Task: estimate the r2SCAN result for the C-Nb pair (C_O–Nb_Zr) in monoclinic ZrO2 (q = +3, 3-fold coordinated O site, host O–Zr bond lengths 2.05–2.16 Å).
Answer: mean Bader charge on 2 O atoms at 1.7 Å from the defect centre -1.19 e, Bader charge on a single O atom at 2.3 Å from the defect centre -1.32 e, Bader charge on a single O atom at 2.6 Å from the defect centre -1.30 e, mean Bader charge on 2 Zr atoms at 2.9 Å from the defect centre 2.62 e, Bader charge on a single O atom at 2.9 Å from the defect centre -1.29 e and Bader charge on a single O atom at 3.1 Å from the defect centre -1.30 e

Task: estimate the DD-PBE0 on HSE06 geometries result for the Hf-La pair (Hf_Al–La_Al) in α-Al2O3 (R-3c) (charge +2, spin 1/2, about C1 symmetry, nucleus: Al with 6 O at 1.78 to 2.03 Å, 1.97 Å from the atom with the most spin) (remark: the isotropic part lacks core polarization).
Answer: ²⁷Al isotropic hyperfine coupling constant -14.5 MHz and b(²⁷Al) = (A_∥ − A_iso)/2 0.62 MHz

Q: What does r2SCAN give for a free-standing 2.4 nm thick (0001) film of TaSi2 (P6222) (11 atomic layers, 300 K, current along [11-20]) (remark: not checked against measurements)?
A: The ballistic conductance per unit width is 12.5 G₀/nm, the G_ballistic/A is 0.403 ×10¹⁵ S/m², the conductance per unit cross section relative to bulk in the ballistic limit is 1.08 and the conductivity relative to bulk at the same constant relaxation time is 0.790.

Task: estimate the r2SCAN+rVV10//rev-vdW-DF2 result for I elimination from adsorbed SiBrI to adsorbed SiBr on Si-terminated ZrSi2(021) (lattice axes c < a < b) (remark: not checked against measurements).
Answer: surface reaction energy ΔE, each adsorbate in its own cell -1.12 eV

Q: What does RPBE-D3(0) on r2SCAN+rVV10 geometries give for one H2O molecule on free-standing monolayer 1H-MoS2 with a hole of one ring (three Mo and three S columns) (remark: r2SCAN+rVV10 missed its lab check on the few such cases measured; the empty sheet may be in a higher spin state; the gas bonds to the opening on its way, and may stay there; the molecule can also react with the sheet; partly strain, at r2SCAN+rVV10's lattice constant; only a gas that has settled in a well meets a barrier)?
A: The ΔE_TS for permeation (vs. free gas) is -1.32 eV.

Task: estimate the HSE06 on r2SCAN geometries result for an O atom (bonded to 1 In and 2 Zn at 1.93 to 2.00 Å) in amorphous indium gallium zinc oxide with an atomic ratio of In:Ga:Zn = 1:3:6 (melt-quench model no. 8, without defects) (remark: such values missed their lab check; a learned potential made the glass).
Answer: ¹⁷O quadrupolar coupling constant C_Q 5.11 MHz

Task: estimate the RPBE//r2SCAN+rVV10 result for an initially clean hexagonal La2O3(0001) slab in which 7.5 O nm⁻² have each been replaced by 2 Cl (periodic surface cell, 1.20 nm² in area) (remark: a rebuilt layer, which a real surface needn't reach).
Answer: vacuum-level shift ΔE_vac from the unmodified surface, with the slab-interior potential as reference 1.69 eV

Q: What does HSE06 on r2SCAN geometries give for an O atom (bonded to 3 Ga; 3.08 Å from the defect) at interstitial H (charge -1; as H on metal; nearest metals Zn at 1.6 Å, Ga at 1.8 Å, Ga at 2.4 Å, Ga at 2.8 Å and Ga at 2.9 Å) in amorphous In-Ga-Zn oxide (In:Ga:Zn = 1:4:1) (remark: such values missed their lab check; a learned potential made the glass; usually not the lowest form at this charge; includes a lasting rearrangement of the glass)?
A: The ¹⁷O quadrupolar coupling constant C_Q is 6.49 MHz.